Computed values

## ScGa3S6 (#144)
DFT-r2SCAN results
bulk modulus B: 33 GPa

## Ru3OsGa4Al4 (#99)
DFT-r2SCAN results
bulk modulus B: 189 GPa

## V4CrRu (#65)
DFT-r2SCAN results
bulk modulus B: 239 GPa

## Ag3Cu3P2S8 (#1)
DFT-r2SCAN results
bulk modulus B: 71 GPa